We ran DFT (r2SCAN) on Y₅Sn₂Se₅ (space group I4/mmm, no. 139) and found that its ratio of the second-greatest to the greatest of the three principal plasma energies is 1, its share of sunlight that a flat surface absorbs is 52 %, its transmittance of daylight through a film 200 nm thick is 0.00 %, its plasmonic quality −ε1/ε2 at 555 nm is 0.00, its reflectance at 555 nm is 27 % and its contrast of the reflectance between polarisations at 555 nm is 2 points.
When Ca₂CuWO₆ (space group P1̄, no. 2) is calculated with r2SCAN+U, the largest atomic moment is 0.72 μB, the magnetisation is 0.00 T and the lead of parallel spins over the best other order is -10 meV per magnetic atom.
We ran DFT (r2SCAN) on TbRe₂ (space group P6₃/mmc, no. 194) and found that its width of the hyperbolic range of photon energy is 0.00 eV, its chroma C* is 5, its lightness L* is 82, its redness a* is 0.00, its yellowness b* is 5 and its least plasma energy over polarisations is 3.81 eV.
When B2 IrAl (space group Pm3̄m, no. 221) is calculated with DFT (r2SCAN), the shear modulus is 131 GPa and the Young's modulus is 334 GPa.